Simulation summary

At the DFT-HSE06 level, the S<sub>O</sub>-Sn<sub>Si</sub> associate in low quartz (SiO<sub>2</sub>) (spin magnetic moments of 1 and 0 μB in charge states +1 and 0, respectively) shows a (0/+1) defect level above the top of the valence band of 1.35 eV and a (0/+1) defect level below the bottom of the conduction band of 6.47 eV.
According to r²SCAN with HSE06 band edges, a Pt<sub>Ta</sub> center in orthorhombic Ta<sub>3</sub>N<sub>5</sub> (site 8f (6 × N, mean bond length 2.09 Å)) (remark: spin-orbit coupling matters here, and is left out; less sure for a partly filled d or f shell; a charge may not be stable) has a (−3/−1) defect level above the top of the valence band of 2.11 eV and a (−3/−1) defect level below the bottom of the conduction band of 0.16 eV.
At the DFT-HSE06 level, a Pt<sub>Sb</sub> center in antimonselite (Sb<sub>2</sub>Se<sub>3</sub>) (4c site, 6-fold coordinated by selenium, average site–Se distance 2.95 Å) (remark: spin-orbit coupling matters here, and is left out; less sure for a partly filled d or f shell) shows a (−1/+3) defect level above the top of the valence band of 0.34 eV and a (−1/+3) defect level below the bottom of the conduction band of 1.10 eV.
According to DD-RSH-CAM, a Mn<sub>Ga</sub> center in Al<sub>7</sub>GaN<sub>8</sub> (Cm, monoclinic) (alloy with an ordered atomic arrangement) (remark: less sure for a partly filled d or f shell; this method missed its lab check) has a (+1/+2) defect level above the top of the valence band of 0.56 eV, a (+1/+2) defect level below the bottom of the conduction band of 5.42 eV, a (0/+1) defect level above the top of the valence band of 1.22 eV, a (0/+1) defect level below the bottom of the conduction band of 4.77 eV, a (−1/0) defect level above the top of the valence band of 2.32 eV and a (−1/0) defect level below the bottom of the conduction band of 3.67 eV.
At the DFT-r2SCAN level, a C<sub>i</sub> center in diamond (C) (spin magnetic moments of 1 and 0 μB in charge states +1 and 0, respectively) (remark: the spin is unsure; may be a broken-symmetry spin state; this method missed its lab check) shows a (0/+1) defect level above the top of the valence band of 0.58 eV and a (0/+1) defect level below the bottom of the conduction band of 3.78 eV.
According to HISS, Ti on La's site in hexagonal La2O3 (P-3m1) (net spin 0 μB at charge -1 and 1 μB at charge -2) (remark: the spin is unsure; a lower electronic state was found; this method missed its lab check) has a (−2/−1) defect level above the top of the valence band of 5.38 eV and a (−2/−1) defect level below the bottom of the conduction band of 0.51 eV.
At the DD-r²SCAN level, a Sb<sub>B</sub> center in cubic BAs (F-43m, cubic) (minimum-energy configuration at every charge state) (remark: not checked against measurements) shows a (+1/+2) defect level above the top of the valence band of 0.96 eV, a ∂(ε(+2/+1) − E<sub>VBM</sub>)/∂P of 0 meV/GPa and a pressure coefficient of the (+2/+1) transition level relative to the conduction band, as depth below the CBM of -6 meV/GPa.
According to DFT-HSE06, a Co<sub>i</sub> center in t-HfO<sub>2</sub> (remark: a lower state may be missing; less sure for a partly filled d or f shell; a charge may not be stable; an unsure finite-size correction; the host's gap may be too narrow; this method missed its lab check) has a (+6/+7) defect level above the top of the valence band of 0.10 eV and a (+6/+7) defect level below the bottom of the conduction band of 6.24 eV.